| compound | symmetry | method | result | measured |
|---|---|---|---|---|
| margarosanite (Ca2PbSi3O9) | - | r2SCAN+rVV10 | density 4.42 g/cm³; signed distance to the hull of all other phases (positive above) -10 meV per atom; energy of cohesion 6.20 eV atom⁻¹ | density 4.31 g/cm³ (margarosanite) |
| Sc2GeO5 | C2/c | DFT-r2SCAN | density 3.97 g/cm³; signed distance to the hull of all other phases (positive above) -7 meV per atom; energy of cohesion 6.39 eV atom⁻¹ | - |
| MgCd4O5 | R-3m | DFT-r2SCAN | density 7.48 g/cm³; signed distance to the hull of all other phases (positive above) 38 meV per atom; energy of cohesion 3.58 eV atom⁻¹ | - |
| thenardite-type Cd2SiO4 | - | DFT-r2SCAN | density 6.01 g/cm³; signed distance to the hull of all other phases (positive above) -13 meV per atom; energy of cohesion 4.67 eV atom⁻¹ | - |
| AlSiCN | P3m1 | DFT-r2SCAN | density 3.24 g/cm³; signed distance to the hull of all other phases (positive above) 33 meV per atom; energy of cohesion 6.10 eV atom⁻¹ | - |
| Cu2VO3(PO4) | Cm | r2SCAN+U+rVV10 | density 4.34 g/cm³; signed distance to the hull of all other phases (positive above) 27 meV per atom | - |
| τ-Co21Al2B6 | - | DFT-r2SCAN | density 8.04 g/cm³; signed distance to the hull of all other phases (positive above) 32 meV per atom; energy of cohesion 5.11 eV atom⁻¹; density of states at the Fermi energy 0.84 per eV per atom | - |
| Mn2Co intermetallic | Imma | DFT-r2SCAN | density 7.43 g/cm³; signed distance to the hull of all other phases (positive above) 120 meV per atom; energy of cohesion 3.83 eV atom⁻¹; density of states at the Fermi energy 0.49 per eV per atom | - |